compound & space group & case & method & remark & result \\
\hline
amorphous 4:1:1 indium-gallium-zinc oxide & - & O atom (neighbours Zn at 1.94 Å (which has 4 O), In at 2.09 Å (6 O), In at 2.11 Å (5 O); 2.63 Å from the defect) at interstitial H (charge -1; as H on metal; nearest metals In at 1.8 Å, In at 2.1 Å, Zn at 2.2 Å, Zn at 2.8 Å and Ga at 3.0 Å) & HSE06 on r²SCAN geometries & such values missed their lab check; a learned potential made the glass; the structure isn't a minimum in HSE06; usually not the lowest form at this charge & quadrupole coupling C_Q of ¹⁷O 3.97 MHz; field-gradient asymmetry η 0.63 \\
gaseous GeMe3(nPr) & - & - & PBE0-D3(BJ) & - & shortest Ge-C distance (centre to ligand) 1.954 Å; longest Ge-C distance (centre to ligand) 1.959 Å; intrinsic atomic orbital charge on the central Ge 1.02 e; Bader charge on the central Ge 1.60 e \\
asymmetric 35.4° grain boundary (1 -4 1)/(-11 -4 5) (Σ27) in fcc Rh & - & - & GGA-PBEsol & not checked against measurements & grain boundary energy 1.83 J/m² \\
Br atom elimination from IrClBr upon gas-phase electron capture to leave the IrCl⁻ anion & - & - & ωB97M-V//ωB97X-D3(BJ) & not checked against measurements; a ground state's spin is unsure & thermochemical threshold energy at 0 K 1.56 eV \\
an isolated pair of neutral Ag and Sn atoms & - & lowest electronic state found & scalar-relativistic r²SCAN & - & energy of the next electron configuration found above the lowest (2.2 Å apart) 0.65 eV; energy of the next electron configuration found above the lowest (2.4 Å apart) 0.72 eV \\
clean C54-TiSi$_{2}$(001) & - & surface Si atom (bonded to 4 Ti and Si, and to In of the adsorbate; level with the adsorbate-free surface's top heavy atom; one of 2 alike) beside intact adsorbed InMe3, θ = 0.64 nm⁻² & r²SCAN+rVV10 & the thin slab distorts; the surface is metastable, as it has a lower form; at best metastable, as a reacted form is lower & shortest bond length Si-Ti 2.53 Å; longest bond length Si-Ti 2.80 Å; bond length Si-Si 2.57 Å; bond length Si-In (to the adsorbate) 2.84 Å \\
O-enriched TiN(001)/monoclinic ZrO$_{2}$(010)/TiN(001) heterostructure (O excess of 5.5 nm⁻²) & - & model's 6 Ti atoms bonded to five N and two O in the electrode in a stack & PBEsol on r²SCAN geometries & atoms' shifts narrowly missed their lab check; one small model of the interface & mean initial-state Ti 2p binding-energy shift (relative to the mean line inside the electrode) 1.10 eV; lowest initial-state Ti 2p binding-energy shift (relative to the mean line inside the electrode) 0.99 eV; highest initial-state Ti 2p binding-energy shift (relative to the mean line inside the electrode) 1.23 eV \\
bare Ir(111) slab & - & surface Ir atom (bonded to 9 Ir, and to Cl of the adsorbate; 0.1 Å above the adsorbate-free surface's top heavy atom; one of 2 alike) beside intact adsorbed TiCl4, θ = 0.98 nm⁻² & r²SCAN on r²SCAN+rVV10 geometries & - & Bader charge of Ir (ground state) 0.07 e; Bader charge of Ir (with the core hole, counting its charge) -0.09 e \\
gas-phase dissociative ionization e⁻ + OiPr → MeCHO + CH3⁺ + 2 e⁻ & - & parent molecule: isopropoxyl radical & B2GP-PLYP-D3(BJ)//ωB97X-D3(BJ) & not checked against measurements & thermochemical threshold energy at 0 K 9.94 eV \\
Ta substituting for one Co atom at a depth of 0.9 Å in Co/Si-terminated CoSi(100) & - & - & rev-vdW-DF2 & this method missed its lab check on pure metals; the clean slab may be magnetic & substitution energy (Ta taken from solid Ta, Co returned to ferromagnetic solid Co) 0.94 eV \\
amorphous 2:1:3 indium-gallium-zinc oxide & - & O atom (bonded to 1 In and 3 Zn; 3.35 Å from the defect) at interstitial H (charge +1; as a hydroxyl; nearest metals Zn at 2.3 Å, In at 2.3 Å, Zn at 2.4 Å, Ga at 2.7 Å and Zn at 3.0 Å) & r²SCAN & such values missed their lab check; a learned potential made the glass & quadrupole coupling C_Q of ¹⁷O -1.57 MHz; field-gradient asymmetry η 0.31 \\
reaction N(CH$_{3}$)$_{2}$* → CH$_{3}$N* + CH$_{3}$* on Al-terminated γ-TiAl(110) & - & - & optB88-vdW//rev-vdW-DF2 & the same calculation in rev-vdW-DF2 missed its lab check & activation barrier from the adsorbed reactant 1.84 eV \\
amorphous In-Ga-Zn oxide (In:Ga:Zn = 10:1:1) & - & O atom (bonded to 2 In and 2 Zn; 2.97 Å from the defect) at interstitial H (charge +1; as a hydroxyl; nearest metals Zn at 2.2 Å, In at 2.5 Å, In at 2.6 Å, In at 2.7 Å and In at 2.9 Å) & HSE06 on r²SCAN geometries & such values missed their lab check; a learned potential made the glass & quadrupole coupling C_Q of ¹⁷O 1.93 MHz \\
gas-phase dissociation TeH(tBu) → TeH + tBu & - & - & r²SCAN-D4//ωB97X-D3(BJ) & not checked against measurements & bond dissociation energy at 0 K 1.74 eV \\
InGaZnO$_{4}$:Nb (R3m, 11.1% substitution on the In site, [Nb] = 1.4×10²¹ cm⁻³) & - & non-SOC calculation, crystal with distinct Ga and Zn layers, ordered array of charge-neutral dopants, local symmetry C$_{s}$, undoped lattice constants from r2SCAN & TASK on r²SCAN geometries & not checked against measurements; another form is close in energy, and other methods may prefer it; dopant states pin the Fermi level, so the carrier count is an estimate & Fermi level above the conduction band edge (undoped host with as many electrons in rigid bands) 0.960 eV; density of states at the Fermi level (undoped host with as many electrons in rigid bands) 1.6e+21 per eV per cm³ \\
gas-phase dissociation GeH3(tBu) → GeH3 + tBu & - & - & CCSD(T)//ωB97X-D3(BJ) & not checked against measurements & bond dissociation energy at 0 K 3.04 eV \\
amorphous SiO$_{2}$ film surface with an areal OH density of 4.1/nm² & - & reaction Mo(CO)6 → Mo(CO)5* + CO at a full inhibitor layer of butylphosphonic acid (bound by BuPO3H2 + OH* → PC4H10O3* + H2O; 3.4 per nm²), less one molecule per cell,, surface cell area 1.45 nm² & optB88-vdW//r²SCAN+rVV10 & not checked against measurements; one patch of a glass that a learned potential made; the slab has a lower form & reaction energy (from the separated reactants to the adsorbed products) 0.59 eV; reaction energy (from the separated reactants to the separated products) 0.80 eV \\
monoclinic HfO2 & P21/c & Te on O's site, in its lowest form at each charge & HSE06 & not checked against measurements & transition level above valence band (0/-1) 5.37 eV; pressure coefficient of the transition level's height above the valence band (0/-1) 13 meV/GPa; pressure coefficient of the transition level's depth below the conduction band (0/-1) -12 meV/GPa \\
Cl atom elimination from SiCl$_{2}$(NCO) upon gas-phase electron capture to leave the SiCl(NCO)⁻ anion & - & - & CCSD(T)//ωB97X-D3(BJ) & not checked against measurements & thermochemical threshold energy at 0 K 1.60 eV \\
GaAl7N8 & Cm & C on Al's site, an ordered alloy, on the 4b site with 4 N neighbours at a mean 1.89 Å & r²SCAN with HSE06 band edges & the host's gap may be too narrow; this method missed its lab check & transition level above valence band (+1/0) 3.68 eV; transition level below conduction band (+1/0) 1.55 eV; transition level above valence band (0/-1) 4.14 eV; transition level below conduction band (0/-1) 1.09 eV \\
amorphous GaZnO_x (Ga/Zn = 5/1) & - & H atom (neighbours Ga at 1.71 Å (which has 3 O), Ga at 1.78 Å (4 O); nearest O at 2.44 and 2.48 Å) at an O vacancy holding one H (charge 0; as H on metal; the missing O was bonded to 3 Ga; nearest metals Ga at 1.6 Å, Ga at 1.8 Å, Ga at 2.0 Å, Ga at 3.5 Å and Ga at 3.5 Å) & r²SCAN & not checked against measurements; a learned potential made the glass; the structure isn't a minimum in HSE06; this form is never the stable one in HSE06 & isotropic ¹H hyperfine coupling 273 MHz; principal ¹H hyperfine value (smallest in size) 267 MHz; principal ¹H hyperfine value (middle in size) 271 MHz; principal ¹H hyperfine value (largest in size) 282 MHz \\
gas-phase reaction Sn(NHMe)4 → SnH(NHMe)3 + HN=CH2 & - & - & PBE0-D3(BJ) & - & magnitude of the transition state's imaginary frequency 793 cm-1; C-H distance in the transition state (breaking bond) 1.539 Å; Sn-N distance in the transition state (breaking bond) 2.363 Å; Sn-H distance in the transition state (forming bond) 1.916 Å \\
am-Al$_{2}$O$_{3}$ with a surface OH concentration of 7.2 per nm² & - & Cl atom (no bond to the surface; accepting 2 H bonds from O) of reacted Si(nPr)Cl3 (split into C3H7Cl2Si (on O) and Cl (with no bond to the surface)), θ = 0.90 nm⁻² & r²SCAN+rVV10 & one small patch, and a learned potential made the glass; the surface is metastable, as it has a lower form; other products may be lower & shortest hydrogen-bond length from H to its acceptor (accepted from O) 1.80 Å; height above the adsorbate-free surface's top heavy atom 0.4 Å \\
amorphous In-Ga-Zn oxide (In:Ga:Zn = 1:1:2) & - & Zn atom (bonded to 4 O; 3.13 Å from the defect) at an O vacancy holding one H (charge +1; as H on metal; the missing O was bonded to 1 Ga and 2 Zn; nearest metals Zn at 1.7 Å, Zn at 1.8 Å, Ga at 2.6 Å, Zn at 3.1 Å and Ga at 3.2 Å) & HSE06 on r²SCAN geometries & such values missed their lab check; a learned potential made the glass & quadrupole coupling C_Q of ⁶⁷Zn -28.9 MHz \\